Within r²SCAN+rVV10, the reaction OH* + PhSH → SPh* + H2O (PhSH = benzenethiol) on methylated amorphous SiO₂ with 2.8 Si-CH₃/nm² and 1.4 OH/nm² (model of SiOCH) (cell footprint 1.45 nm²) (remark: not checked against measurements; one patch of a glass that a learned potential made; the slab may have a lower form) is found to have an E(adsorbed products) − E(separated reactants) of 0.17 eV, a reaction energy to the fully separated products, referenced to the separated reactants of 0.53 eV, a ΔE_rxn (separated reactants → separated products, surface annealed) of 0.33 eV and an E_des of the gaseous product of 0.36 eV. Within rev-vdW-DF2, SiHBr₂* dissociation to SiBr₂* + H* at the (111) surface of molybdenum (remark: not checked against measurements) is found to have a reaction energy E_rxn, non-interacting separate adsorbates of -0.37 eV. the reaction cyclo[C(CH(CH3)2)CH(O)CHC(CH2)CHCH]* + O* → cyclo[C(C(CH3)2)CH(O)CHC(CH2)CHCH]* + OH* on Ru(0001) was studied in RPBE//rev-vdW-DF2 (remark: not checked against measurements), where its reaction energy E_rxn, non-interacting separate adsorbates equals 0.96 eV. The reaction O-H* + PH3 → O-PH2* + H2 on amorphous Al2O3 with 7.2 OH per nm² (1.11 nm² cell) was studied in optB88-vdW//r²SCAN+rVV10 (remark: not checked against measurements; one patch of a glass that a learned potential made; other bonds change too; the slab has a lower form), where its E(adsorbed products) − E(separated reactants) equals -0.26 eV, its reaction energy to the fully separated products, referenced to the separated reactants equals -0.17 eV and its E_des of the gaseous product equals 0.08 eV. Within RPBE//rev-vdW-DF2, NH₂ dissociation to NH + H on Ir(211) with 9.1 preadsorbed NH per nm² (1.09 nm² of surface per periodic cell) (remark: not checked against measurements; the layer rearranges into a higher form than its reference, and a lower one may exist) is found to have a reaction energy E_rxn, non-interacting separate adsorbates of 0.64 eV. splitting of (CH₃)₂NNH₂* into N(CH₃)₂* and NH₂* on the (111) face of rhodium with preadsorbed nitrogen at 6.0 × 10¹⁴ cm⁻² (1.01 nm² of surface per periodic cell) was studied in RPBE//rev-vdW-DF2 (remark: not checked against measurements; the layer has a lower arrangement that the search missed), where its reaction energy E_rxn, non-interacting separate adsorbates equals -0.24 eV. Within rev-vdW-DF2//r²SCAN+rVV10, the reaction O-[C4H12NSi]* + Hf(NMe2)4 → O-Hf(NMe2)3* + [C4H12NSi]NMe2 (Hf(NMe2)4 = tetrakis(dimethylamido)hafnium) at a full inhibitor layer of bis(dimethylamino)dimethylsilane (bound by SiMe2(NMe2)2 + H* → SiC4H12N* + C2H7N; 1.7 per nm²), less one molecule per cell, on amorphous HfO2 with 6.7 OH per nm² (1.19 nm² cell) (remark: not checked against measurements; one patch of a glass that a learned potential made; other bonds change too) is found to have an E(adsorbed products) − E(separated reactants) of -1.21 eV. Within optB88-vdW//rev-vdW-DF2, the reaction TiF4* + SiI3* → TiF3* + SiFI3* on Si-terminated C49-TiSi2(021) (axes a < c < b) (remark: this method puts whole depositions too far uphill; the surface itself rearranges; an adsorbate has partly split) is found to have a reaction energy E_rxn, non-interacting separate adsorbates of -0.05 eV. Within RPBE//rev-vdW-DF2, the reaction AlHI2* → AlHI* + I* on Al/Co-terminated CoAl(110) (remark: this method puts whole depositions too far uphill; an adsorbate has partly split) is found to have a reaction energy E_rxn, non-interacting separate adsorbates of -0.76 eV. Within optB88-vdW//rev-vdW-DF2, the bond scission of adsorbed Co(CO)₃(NO) that gives Co(CO)₃* and NO* on the Si-terminated (111) surface of CoSi₂ (remark: this method puts whole depositions too far uphill) is found to have a reaction energy E_rxn, non-interacting separate adsorbates of -1.27 eV. The reaction InCl3(g) → InCl2* + Cl* (dissociative adsorption) at the two atoms of one dimer (bare Si and bare Si) on 2×1-reconstructed Si(001) with all other surface sites terminated by H (calculated in a cell of 2.36 square nanometers) was studied in HSE06-D3(BJ)//r²SCAN+rVV10 (remark: not checked against measurements), where its relative energy of the product (non-interacting reactants taken as zero) equals -3.26 eV.